DFT results

V2MoO4 (space group Cc)
functional: r2SCAN+U
remark: the magnetic order is undecided
largest atomic moment: 1.84 μB
magnetisation: 0.00 T

L12 HfPt3
functional: DFT-HSE06
theoretical band gap: 0.00 eV

MnV11N6H2 (space group #8)
functional: DFT-r2SCAN
formation energy: -0.93 eV/atom

MoC (molybdenum monocarbide) (space group #105)
functional: DFT-r2SCAN
density: 8.67 g/cm³
energy above competing phases: 21 meV/atom
cohesive energy: 6.76 eV/atom
states at Fermi level: 0.17 per eV per atom
expt.: MoC (phase not stated): density = 9159 kg/m³

KCo3Ru4O12 (space group Im-3)
functional: DFT-r2SCAN
largest atomic moment: 1.85 μB
magnetisation: 0.00 T
size of the spin polarisation at Fermi level: 100 %
lead of parallel spins over the best other order: -84 meV per magnetic atom

Ca2VO4 (space group #61)
functional: r2SCAN+U
magnetic moment: 0.00 μB/atom

Ti2VO6 (space group #4)
functional: r2SCAN+U
remark: the magnetic order is undecided
largest atomic moment: 0.78 μB
magnetisation: 0.13 T
lead of parallel spins over the best other order: 0.0 meV per magnetic atom

Li2BeGeO4 (space group I-4)
functional: DFT-r2SCAN
formation energy: -2.35 eV/atom

ScMnB3C (space group #55)
functional: DFT-r2SCAN
formation energy: -0.52 eV/atom

ScNbMo2 (space group #225)
functional: DFT-r2SCAN
remark: the magnetic order is undecided
magnetic moment: 0.12 μB/atom

Cu3O2(BO3) (space group #14)
functional: DFT-r2SCAN
volume: 9.5 Å³/atom

Mn2WF7(110) (space group #5)
functional: r2SCAN+U
remark: may be polar
surface energy: 0.64 J/m2

ScCo2Sn (space group #139)
functional: DFT-r2SCAN
shear modulus: 83 GPa
Young's modulus: 208 GPa

HfZrPt6 (space group #166)
functional: DFT-r2SCAN
bulk modulus: 246 GPa

CsCl-type strontium telluride
functional: r2SCAN+rVV10
density: 5.37 g/cm³
energy above competing phases: 250 meV/atom
cohesive energy: 4.01 eV/atom
expt.: SrTe (Fm-3m): cohesive energy = 165 kcal/mol, or 3.58 eV per atom; SrTe (rock-salt, Fm-3m): density = 4.83 g/cm³

Cr3OsO6F2 (space group #18)
functional: r2SCAN+rVV10
volume: 10.2 Å³/atom

Bi2UO6 (bismuth uranate) (space group #14), (011)-oriented surface
functional: DFT-r2SCAN
remark: perhaps lowered by a distortion
surface energy: 0.65 J/m2

CrOsO4 (space group #13)
functional: r2SCAN+U
density: 8.25 g/cm³
energy above competing phases: 24 meV/atom

Ta4MnC5 (space group #166)
functional: DFT-r2SCAN
bulk modulus: 289 GPa

HgTa2O6 (space group #60)
functional: DFT-r2SCAN
magnetic moment: 0.00 μB/atom

RbTlBr4 (space group I41/a), (001) surface
functional: r2SCAN+rVV10
surface energy: 0.15 J/m2

Mn2Pd5Au5 (space group C2/m)
functional: DFT-r2SCAN
shear modulus: 49 GPa
Young's modulus: 134 GPa

Zr2SnS6 (space group #12)
functional: r2SCAN+rVV10
formation energy: -1.17 eV/atom

CuMo2F8 (space group #10)
functional: r2SCAN+U
bulk modulus: 36 GPa